| formula | system | theory | remark | result |
|---|---|---|---|---|
| bond scission of adsorbed CH₂C(O)O that gives CHC(O)O* and H* on rhodium (211) | - | harmonic transition-state theory on r²SCAN+rVV10//rev-vdW-DF2 | the same calculation in rev-vdW-DF2 missed its lab check on barriers; the slab's lower magnetic state isn't used | log10 of the forward rate constant in s⁻¹ at 200 °C 6.9; log10 of the forward rate constant in s⁻¹ at 300 °C 8.0; log10 of the forward rate constant in s⁻¹ at 400 °C 8.8; log10 of the reverse rate constant in s⁻¹ at 300 °C, per site at unit coverages 6.3 |
| reaction Ir(CH3C(O)CHC(CH2)O)(acac)2* → Ir(acac)2* + CH3C(O)CHC(CH2)O* on Al/Ir-terminated IrAl(110) | acac: acetylacetonate | harmonic transition-state theory on rev-vdW-DF2 | this method missed its lab check on barriers; the barrier may be far too high, as the path may not begin at the reactant's lowest pose; only an estimate, as no saddle converged | log10 of the forward rate constant in s⁻¹ at 200 °C 10.7; log10 of the forward rate constant in s⁻¹ at 300 °C 11.8; log10 of the forward rate constant in s⁻¹ at 400 °C 12.5; log10 of the reverse rate constant in s⁻¹ at 300 °C, per site at unit coverages 1.7 |
| CH₂C(CH)CH₂* + O* → CH₂C(C)CH₂* + OH* on Ru(101̄1) | - | harmonic transition-state theory on rev-vdW-DF2 | this method missed its lab check on barriers | log10 of the forward rate coefficient in s⁻¹ per surface site at 200 °C, for unit coverages of the reactants 1.4; log10 of the forward rate coefficient in s⁻¹ per surface site at 300 °C, for unit coverages of the reactants 3.4; log10 of the forward rate coefficient in s⁻¹ per surface site at 400 °C, for unit coverages of the reactants 4.9; log10 of the reverse rate constant in s⁻¹ at 300 °C, per site at unit coverages 3.5 |
| the reaction MoCp(NO)* → Mo(Cp)* + NO* on Mo(321) | - | harmonic transition-state theory on optB88-vdW//rev-vdW-DF2 | the same calculation in rev-vdW-DF2 missed its lab check on barriers; a lower path, on which other bonds change too, may exist | log10 of the forward rate constant in s⁻¹ at 200 °C 6.8; log10 of the forward rate constant in s⁻¹ at 300 °C 8.1; log10 of the forward rate constant in s⁻¹ at 400 °C 9.0; log10 of the reverse rate constant in s⁻¹ at 300 °C, per site at unit coverages 8.9 |
| CHCCHCHC* dissociation into CHCCH* + CHC* on the nitrogen-terminated (101̄1) surface of ε-TaN | - | harmonic transition-state theory on RPBE//rev-vdW-DF2 | the barrier may be far too high, as the path may not begin at the reactant's lowest pose | log10 of the forward rate constant in s⁻¹ at 200 °C -2.3; log10 of the forward rate constant in s⁻¹ at 300 °C 0.4; log10 of the forward rate constant in s⁻¹ at 400 °C 2.3; log10 of the reverse rate constant in s⁻¹ at 300 °C, per site at unit coverages -1.2 |
| conversion of adsorbed Ta(CH₃)₃Cl₂ and adsorbed AlI₃ into adsorbed Ta(CH₃)₃Cl and adsorbed AlClI₃ on Al-terminated Al₃Ta(110) | - | harmonic transition-state theory on optB88-vdW//rev-vdW-DF2 | the same calculation in rev-vdW-DF2 missed its lab check on barriers; an adsorbed state has a lower form, perhaps behind a barrier; no saddle was found on the path; further bonds break past the saddle | log10 of the forward rate coefficient in s⁻¹ per surface site at 200 °C, for unit coverages of the reactants 8.5; log10 of the forward rate coefficient in s⁻¹ per surface site at 300 °C, for unit coverages of the reactants 9.7; log10 of the forward rate coefficient in s⁻¹ per surface site at 400 °C, for unit coverages of the reactants 10.5 |
| IrH(CO)₂(a) → IrH(CO)(a) + CO(a) on the iridium (111) surface | - | harmonic transition-state theory on r²SCAN+rVV10//rev-vdW-DF2 | the same calculation in rev-vdW-DF2 missed its lab check on barriers | log10 of the forward rate constant in s⁻¹ at 200 °C 10.2; log10 of the forward rate constant in s⁻¹ at 300 °C 10.6; log10 of the forward rate constant in s⁻¹ at 400 °C 10.9; log10 of the reverse rate constant in s⁻¹ at 300 °C, per site at unit coverages 8.7 |
| MoBr* dissociation to Mo* and Br* on the Si-terminated (112) surface of tetragonal MoSi₂ | - | harmonic transition-state theory on r²SCAN+rVV10//rev-vdW-DF2 | the same calculation in rev-vdW-DF2 missed its lab check on barriers | log10 of the forward rate constant in s⁻¹ at 200 °C 1.8; log10 of the forward rate constant in s⁻¹ at 300 °C 3.6; log10 of the forward rate constant in s⁻¹ at 400 °C 4.9; log10 of the reverse rate constant in s⁻¹ at 300 °C, per site at unit coverages 9.8 |
| loss of one Br atom from adsorbed SiBr₂I₂ to the surface, forming SiBrI₂* and Br*, on Si-terminated TaSi₂(101̄2) | - | harmonic transition-state theory on optB88-vdW//rev-vdW-DF2 | the same calculation in rev-vdW-DF2 missed its lab check on barriers; the path may rise further; only an estimate, as no saddle converged; further bonds break past the saddle | log10 of the forward rate constant in s⁻¹ at 200 °C 10.5; log10 of the forward rate constant in s⁻¹ at 300 °C 10.9; log10 of the forward rate constant in s⁻¹ at 400 °C 11.2; log10 of the reverse rate constant in s⁻¹ at 300 °C, per site at unit coverages -1.9; log10 of the probability of reaction per surface impingement from the gas at 300 °C -0.7 |
| dissociation step *AlH(CH₃)₂Cl → *AlH(CH₃)Cl + *CH₃ on the (110) facet of RhAl terminated by both Al and Rh | - | harmonic transition-state theory on RPBE//rev-vdW-DF2 | a bond is so stretched that an adsorbate may be little more than its pieces; only an estimate, as no saddle converged | log10 of the forward rate constant in s⁻¹ at 200 °C 12.8; log10 of the forward rate constant in s⁻¹ at 300 °C 12.8; log10 of the forward rate constant in s⁻¹ at 400 °C 12.7 |
| bond scission of adsorbed SiH₂F that gives SiH₂* and F* on tungsten (110) | - | harmonic transition-state theory on RPBE//rev-vdW-DF2 | - | log10 of the forward rate constant in s⁻¹ at 200 °C 4.5; log10 of the forward rate constant in s⁻¹ at 300 °C 6.0; log10 of the forward rate constant in s⁻¹ at 400 °C 7.0; log10 of the reverse rate constant in s⁻¹ at 300 °C, per site at unit coverages 8.3 |
| the reaction CoI* → Co* + I* on Co/Si-terminated CoSi(100) | - | harmonic transition-state theory on r²SCAN+rVV10//rev-vdW-DF2 | the same calculation in rev-vdW-DF2 missed its lab check on barriers; the energy of spin polarization is rev-vdW-DF2's; the slab's lower magnetic state isn't used | log10 of the forward rate constant in s⁻¹ at 200 °C 2.3; log10 of the forward rate constant in s⁻¹ at 300 °C 4.0; log10 of the forward rate constant in s⁻¹ at 400 °C 5.3; log10 of the reverse rate constant in s⁻¹ at 300 °C, per site at unit coverages 11.5 |
| reaction Sc(CH3CH(CH2)CH3)Cp2* + H* → ScCp2* + CH3CH(CH3)CH3* on Al/Sc-terminated Al3Sc(111) | - | harmonic transition-state theory on rev-vdW-DF2 | this method missed its lab check on barriers; a pose with a barely broken bond is lower | log10 of the forward rate coefficient in s⁻¹ per surface site at 200 °C, for unit coverages of the reactants 3.2; log10 of the forward rate coefficient in s⁻¹ per surface site at 300 °C, for unit coverages of the reactants 5.0; log10 of the forward rate coefficient in s⁻¹ per surface site at 400 °C, for unit coverages of the reactants 6.3 |